Calculated properties

r2SCAN run on PtNi2 (010) surface (#63), 11.0-Å-thick slab (remark: doubtful) finished: spin polarisation near the Fermi level = -76.87 %
r2SCAN run on Co2RhPd12 (#12) finished: spin polarisation near the Fermi level = -39.68 %, largest spin moment on one atom = 2.293 μB
rVV10 run on NiI3 (#148), free-standing 2D crystal, 2-layer finished: spin polarisation near the Fermi level = 92.19 %, largest spin moment on one atom = 0.882 μB
AM05 run on Co3Cu (11-20) surface (#166), 3.7-Å-thick slab (remark: doubtful) finished: spin polarisation near the Fermi level = -74.79 %
r2SCAN run on MnNi2Zn (110) surface (#225), 6.0-Å-thick slab (remark: doubtful) finished: spin polarisation near the Fermi level = -34.85 %
N12 run on orthorhombic MnNiGe (010) surface (#62), 7.3-Å-thick slab finished: spin polarisation near the Fermi level = -36.14 %, largest spin moment on one atom = 3.588 μB
PBEsol run on Sc2Mn2CSi2 (100) surface (#139), 3.8-Å-thick slab (remark: doubtful) finished: spin polarisation near the Fermi level = -57.48 %
PBEsol run on Co3Pt2Al, slab cut parallel to the (110) plane, thickness ≈ 8 Å, indexed as {110} in the underlying tetragonal cell, Mn substituted for the outermost Al finished: spin polarisation near the Fermi level = -57.54 %, largest spin moment on one atom = 3.242 μB
SCAN+rVV10 run on MnAu12Ag3 (#123) finished: spin polarisation near the Fermi level = -6.52 %, largest spin moment on one atom = 4.270 μB
r2SCAN run on Co3Si (#194), Cr_{Co} center, substitution level 1/18 finished: spin polarisation near the Fermi level = -54.22 %, net spin moment of the cell = 24.4 μB, largest spin moment on one atom = 2.149 μB
r2SCAN run on Fe5PtPdNi3 (010) surface (#38), 3.6-Å-thick slab (remark: doubtful) finished: spin polarisation near the Fermi level = -62.45 %
PBEsol run on Ir3Co4Pt (110) surface (#99), 3.7-Å-thick slab finished: spin polarisation near the Fermi level = -25.38 %, largest spin moment on one atom = 1.891 μB